DFT results

[G0W0 with spin-orbit coupling] rhombohedral KIF6 (R3): calculated electronic band gap = 7.93 eV
[HSEsol] tetragonal LiTl2AgTe4 (I-42m): calculated electronic band gap = 0.39 eV
[PBE] orthorhombic Sb2O2(SO4) (P21212): calculated electronic band gap = 3.94 eV
[PBE] rhombohedral SrCu2Al (R-3m): calculated electronic band gap = 0.00 eV